{"compound": "zinc-blende gallium antimonide", "method": "PBEsol", "Vickers hardness (empirical model) [GPa]": 4.651, "aggregate compressional wave velocity VP [km s⁻¹]": 4.082, "vt (polycrystal) [km s⁻¹]": 2.353, "θD from elastic constants [K]": 254.4, "observed": "Knoop hardness = 450 kgf/mm² (300 K), longitudinal speed of sound = 4.26 km/s (298 K), transverse speed of sound = 2.52 km/s, Debye temperature = 270 K (ZnS type)"}
{"compound": "tetragonal TiNbCP", "space_group": "P4/mmm, tetragonal", "method": "AM05", "ΔEf [eV per atom]": -0.6}